Task: estimate the PET-OMAD-S (machine-learned potential) result for AlIn4NAs3Sb in Cm (remark: doubtful: the cell and its end members may not have kept one structure).
Answer: energy of mixing from Al5NAs3Sb and In5NAs3Sb in the Cm structure 25.28 meV/atom

Q: What does HISS give for AgSrTe3V in P21/m, no. 11 (remark: doubtful: the run may have ended in a false, metastable or unconverged electronic or spin state)?
A: The density of states within about 0.4 eV of the Fermi level is 0.381 states/eV per atom, the spin polarisation near the Fermi level is 38.51 % and the largest spin moment on one atom is 2.713 μB.